Within DFT-r2SCAN, AgMnSeI [Cc, monoclinic] is found to have a largest local moment of 4.23 μB, a magnetisation μ_0M of 0.00 T and an energy advantage of parallel spin alignment over the best alternative arrangement of -65 meV per magnetic atom. Within DFT-HSE06, lithium metaborate (LiBO₂) [R3̄m, rhombohedral] is found to have a ΔH_f of -2.21 eV/atom. In the lab, LiBO2 (monoclinic, P21/c) shows a formation enthalpy of -1019.2 kJ/mol (298 K). Within r²SCAN+U, NaV3O8 [P21/m] is found to have a magnetic moment per atom of 0.00 μB/atom. Within DFT-r2SCAN, orthorhombic perovskite NaOsO₃ is found to have a density of 8.03 g/cm³ and a cohesion energy of 4.98 eV/atom. Within DFT-r2SCAN, Si3As2P [Amm2] is found to have a ΔH_f of -0.12 eV/atom. Within r²SCAN+rVV10, Cu(OH)F [P21] is found to have a density of 4.62 g/cm³ and an energy relative to the most stable decomposition products of 18 meV atom⁻¹. Within r²SCANh, KUS₂ [R3̄m, rhombohedral] is found to have a magnetic moment per atom of 0.75 μB/atom. Within r²SCAN+U, Cs₅Co₃O₈ [I4̄, tetragonal] (remark: the magnetic order is undecided) is found to have a largest local moment of 2.88 μB, a magnetisation μ_0M of 0.21 T and an energy advantage of parallel spin alignment over the best alternative arrangement of -240.8 meV per magnetic atom. BaEuO₂ [Fd3̄m, cubic] was studied in DFT-PBE, where its density equals 7.18 g/cm³, its energy relative to the most stable decomposition products equals 23 meV atom⁻¹, its cohesion energy equals 5.15 eV/atom and its total DOS at the Fermi energy equals 0.85 per eV per atom. CrSi₂P₂Br₂ [Cm, monoclinic] was studied in DFT-r2SCAN, where its largest local moment equals 3.50 μB, its magnetisation μ_0M equals 0.00 T and its energy advantage of parallel spin alignment over the best alternative arrangement equals -49 meV per magnetic atom. Na2PtSe2 [Cmc21] was studied in vdW-DF-cx, where its volume per atom equals 22.6 Å³ per atom. Cs4CrSiP4 [C2/m] was studied in r²SCAN+rVV10, where its density equals 3.78 g/cm³ and its cohesion energy equals 3.16 eV/atom.